Simulation summary

At the r2SCAN level, Ca4Ni4Ge3 (Cmcm) shows a magnetization M of 0.00 Bohr magnetons per atom.
According to r2SCAN, RuCeB2 (Pnma, orthorhombic) has a magnetization M of 0.00 Bohr magnetons per atom.
At the r2SCAN level, Mg5Ag4 (I4/mmm) shows a magnetization M of 0.00 Bohr magnetons per atom.
At the r2SCAN+rVV10 level, Ta3Sb (Pm-3n) shows a magnetization M of 0.00 Bohr magnetons per atom.
According to r2SCAN, Mo3Nb5 (P4/mmm, tetragonal) has a magnetization M of 0.00 Bohr magnetons per atom.
At the rev-vdW-DF2 level, Sn15GeH64 (P1, triclinic) shows a magnetization M of 0.00 Bohr magnetons per atom.
According to optB86b-vdW, Sc2SBr2 (R-3m, rhombohedral) has a magnetization M of 0.00 Bohr magnetons per atom.
At the HSE06+D3 level, Pb23CaO24 (Amm2, orthorhombic) shows a magnetization M of 0.00 Bohr magnetons per atom.